Computed values

According to HSE06 hybrid DFT, Cl substituting for F (site 3 of 4) in NaVF4 [P21/c] (1 in 32) (remark: doubtful: it includes the strain energy of another functional's geometry) has a substitutional energy of 2.75 eV.
At the SevenNet-l3i5 (machine-learned potential) level, the (001) monoclinic bismuth gallium oxide Bi3GaO6 surface [P21/c, no. 14] (16.2 Å film) (remark: doubtful: the cells may differ in a second way, such as a distortion that only some of them made, so their differences needn't come from the stated change) shows a surface energy γ of 0.65 J m⁻².
According to HSE06 hybrid DFT, the (11-20) surface of CsNaHgF6 [P312] (11.8 Å film) (remark: doubtful: this k-mesh is coarse for a metal) has an electron affinity of 7.91 eV.
At the PET-MAD-S 1.6 (machine-learned potential) level, orthorhombic Ir-Rh-Al compound IrRh3Al12 [Imm2, no. 44] shows an aggregate shear-wave velocity VS of 3.205 km/s and a ΘD (elastic) of 430.3 K.
At the HSE06 hybrid DFT level, K2SBr3Cl3 [Fmm2] shows a heat of formation of -0.89 eV/atom.
At the MACE-MPA-0 (machine-learned potential) level, tetragonal Zr-Ga-Co compound Zr8GaCo3 [P422, no. 89] shows a heat of formation of -0.29 eV/atom.
At the SCAN+rVV10 level, the (100) tetragonal yttrium cobalt silicide YCo2Si2 surface [I4/mmm, no. 139] (9.6 Å film) shows an electronic DOS in a window of about ±0.2 eV centered on the Fermi energy of 0.676 states/eV per atom.
According to r2SCAN meta-GGA, the (001) face of cubic vanadium (V) [Pm-3n, no. 223] (8.9 Å film) has a work function Φ of 4.32 eV. Experimentally, V (Im-3m) has a work function of 4.3 eV (bulk).
According to HSEsol, Va_Mg^{×} (next to 2 In and 10 Mg) in hexagonal Mg-In-Bi compound Mg14InBi [P-6m2, no. 187] (48-atom cell) (remark: doubtful) has an electronic DOS in a window of about ±0.4 eV centered on the Fermi energy of 0.340 states/eV per atom.
At the HSE06 hybrid DFT level, orthorhombic ZrCu3NaTe2S2 [Cmm2, no. 35] shows a hole eff. mass (directional harmonic avg.) of 0.485 m0, a GH of 14.48 GPa, a Young's modulus (Voigt–Reuss–Hill average) of 38.25 GPa, a Poisson's ratio from the Hill-averaged bulk and shear moduli of 0.321, a longitudinal acoustic velocity (polycrystalline average) of 3.396 km/s and an aggregate shear-wave velocity VS of 1.745 km/s.
At the r2SCAN+D3(BJ)-ATM+SOC level, Va_Sc^{×} in orthorhombic Sc-Hf-Zr compound ScHfZr6 [Amm2, no. 38] (32-atom cell, from the pure elements) (remark: doubtful: it includes the strain energy of another functional's geometry) shows an E_f of 2.92 eV.
At the r2SCAN+D3(BJ) level, orthorhombic Ta2Hf2TeSe [Imma, no. 74] shows a V/N of 21.8 Å³/atom.
According to r2SCAN meta-GGA, the (010) monoclinic Sn3HgSbP surface [P21/m, no. 11] (6.0 Å film) (remark: doubtful: it includes the strain energy of another functional's geometry) has a surface energy γ of 0.33 J m⁻².
According to DFT (PBEsol), Ta_Ti in GaTi2N MAX phase (1 in 16) has an electronic DOS in a window of about ±0.4 eV centered on the Fermi energy of 0.425 states/eV per atom.
At the r2SCAN+D3(BJ) level, Va_W^{×} (next to 3 S and 3 Se) in orthorhombic W3NbS6Se2 [Imm2, no. 44] (24-atom cell, from the pure elements) shows an E_f of 5.28 eV.
According to r2SCAN meta-GGA, orthorhombic silver copper gallium telluride AgCu2GaTe4 [Amm2, no. 38] has a V/N of 27.5 Å³/atom.
According to PET-OMat-S (machine-learned potential), the (11-20) surface of HgZn3S3Te [P3m1] (4.0 Å film) has a surface energy γ of 0.13 J m⁻².
According to HSE06 hybrid DFT, tetragonal Ti-Ag-Al compound TiAg2Al9 [P4/mmm, no. 123] has an electronic DOS in a window of about ±0.4 eV centered on the Fermi energy of 0.336 states/eV per atom.
At the rev-vdW-DF2 level, a 2D form of monoclinic MoW3S7Se [Pm, no. 6] (2 layers) (remark: doubtful) shows a valence band maximum below the vacuum level of 5.28 eV.
According to HSE06 hybrid DFT, a neutral H vacancy in AgF2H [R-3m] (32-atom cell) has a theoretical maximum gap around the Fermi energy of 3.031 eV, a theoretical HOMO-LUMO gap of 0.000 eV, a total magnetic moment per cell of 1 μ_B and a largest local spin magnetic moment μ_spin of 0.116 μ_B.
At the r2SCAN+D3(BJ) level, the (110) surface of Ti4CN3 [P2/c] (7.6 Å film) shows a theoretical energy band gap of 0.00 eV.
At the r2SCAN+D3(BJ) level, monoclinic titanium hafnium tantalum selenide TiHf2TaSe8 [C2/m, no. 12] shows a unit cell dimension a of 13.87 Å, a cell parameter along the b axis of 3.625 Å, a unit-cell parameter c of 12.59 Å, a crystallographic density Dx of 7.178 g/cc, a mean distance to the closest neighbouring atom of 2.592 Å and a lattice angle β of the conventional cell of 117.2 degrees.
According to HSE06 hybrid DFT, the (100) orthorhombic strontium beryllium phosphide Sr2BeP2 surface [Cmc21, no. 36] (7.9 Å film) (remark: doubtful: it includes the strain energy of another functional's geometry) has a surface energy γ of 0.92 J m⁻².
At the r2SCAN+SOC level, the (110) monoclinic potassium vanadium bromide K2VBr6 surface [C2/m, no. 12] (11.7 Å film) shows an electron affinity of 5.67 eV.
According to HSE06 hybrid DFT, Ge_In in tetragonal Mg-Nb-Rh-In compound Mg2NbRh4In [P4/mmm, no. 123] (1 in 4) has a substitutional energy of 0.07 eV.
At the optB86b-vdW level, a neutral Si vacancy in CoAl6Si2 [P31m] (27-atom cell) shows an electronic DOS in a window of about ±0.4 eV centered on the Fermi energy of 0.327 states/eV per atom.
According to HSE06 hybrid DFT, Al_Ga in triclinic Ca-Ag-Ga compound Ca3Ag3Ga [P-1, no. 2] (1 in 4) has a substitutional energy of 0.27 eV.
According to r2SCAN meta-GGA, MnRhCoGa [F-43m] (remark: without LO-TO splitting) has a highest phonon wavenumber at q = 0 (without LO–TO splitting) of 253 1/cm.
At the PET-OMat-S (machine-learned potential) level, In_Sn in hexagonal Zr-Pb-Sn compound Zr5Pb3Sn [P63/mcm, no. 193] (1 in 4) shows a substitutional energy of 0.48 eV.
According to MACE-MPA-0 (machine-learned potential), the (11-20) hexagonal Nb-Pt-Cu compound NbPtCu surface [P-6m2, no. 187] (10.8 Å film) has a surface energy γ of 1.91 J m⁻².
According to r2SCAN meta-GGA, W_Mo (site 3 of 3) in orthorhombic Mo-Rh compound Mo3Rh5 [Amm2, no. 38] (1 in 12) has an electronic DOS in a window of about ±0.4 eV centered on the Fermi energy of 0.755 states/eV per atom.
At the HSE06 hybrid DFT level, Va_Ti^{×} (site 2 of 4) in tetragonal Ti-Zn-In compound Ti9ZnIn2 [P4/mmm, no. 123] (24-atom cell) shows an electronic DOS in a window of about ±0.4 eV centered on the Fermi energy of 0.879 states/eV per atom.